| Compound | Space group | System | Method | Density of states within about 0.4 eV of the Fermi energy [states/eV per atom] |
|---|---|---|---|---|
| trigonal Ti$_{3}$CN$_{2}$ | P$\bar{3}$m1 | neutral V$_\text{C}$, calculated in a cell of 24 atoms | DFT (PBE) | 0.395 |
| SrNbO3 | C2/m | F substituting for O (4-fold site), 1 in 18 | DFT (PBEsol) | 0.253 |